Calculated properties

When the (110) surface of Hf2TcOs (space group Fm-3m) is calculated with RPBE, the DFT (RPBE) adsorption energy for H* is -0.966 eV.
When Y7Zr8IrN16 (space group P-1) is calculated with DFT (r2SCAN), the D_calc is 7.04 g/cm³, the cohesive energy per atom is 6.72 eV/atom and the density of states at the Fermi level is 0.272 per eV per atom.
We ran r2SCAN+rVV10 on Ba2KO (space group Cmme, #67) and found that its ΔHf is -1.39 eV/atom.
We ran DFT (r2SCAN) on a neutral nitrogen vacancy defect in MoSc3N4 (space group P2/c, #13) (N-rich) and found that its formation energy is 3.53 eV.
When Bi7RhGe8Te20 (space group P3m1) is calculated with r2SCAN+D4, the total magnetic moment per atom is 0.00 Bohr magnetons per atom.
When Co(C5H3ON4)(N3)·H2O (space group P21/c, #14) is calculated with hybrid DFT (HSE06), the calculated direct band gap is 3.37 eV.
We ran DFT (r2SCAN) on the (01-12) surface of BaMg2O3 (space group P-3m1) and found that its γ_surf is 0.17 J/m^2.
We ran DFT (r2SCAN) on MgZr (space group P4/mmm) and found that its calculated band gap is 0.00 eV.
We ran DFT (r2SCAN) on a neutral nitrogen vacancy defect in Ti6N5 (space group C2/m, #12) (N-rich) and found that its formation energy is 3.65 eV.
We ran r2SCANh on In31PbN32 (space group Pm-3m, #221) and found that its total magnetic moment per atom is 0.00 Bohr magnetons per atom.
We ran r2SCAN+U on Ti2MnCaO6 (space group R3, #146) and found that its ΔHf is -3.12 eV/atom.
We ran r2SCAN+rVV10 on Na2CuAlP2 (space group Ibam) and found that its D_calc is 3.09 g/cm³, its energy above the convex hull of competing phases is -24 meV/atom and its cohesive energy per atom is 3.44 eV/atom.